Simulation summary

At the r²SCAN level, Ca$_{3}$PdIn$_{3}$Si$_{2}$ (#189) shows an interband imaginary permittivity ε″ at 3 eV of 14 and an interband imaginary permittivity ε″ at 5 eV of 5.4.

At the r²SCAN level, Sc$_{3}$C$_{2}$F (#71) shows an orbital-resolved DOS at E$_{F}$ for Sc 3d (eV⁻¹ per Sc atom) of 0.030, an orbital-resolved DOS at E$_{F}$ for C 2p (eV⁻¹ per C atom) of 0.024 and an orbital-resolved DOS at E$_{F}$ for F 2p (eV⁻¹ per F atom) of 0.001.

At the r²SCAN level, Ni$_{3}$Zn$_{2}$Ga$_{2}$ (#166) shows an absorption cross section per unit volume of a small sphere in water from 400 to 700 nm of 24 μm²/μm³ and an absorption cross section per unit volume of a small sphere in water from 700 to 1350 nm of 4.2 μm²/μm³.

At the r²SCAN level, ordered FeRh$_{2}$In$_{0.5}$Al$_{0.5}$ (#123) shows an average interband ε₂ between 800 and 2500 nm of 19.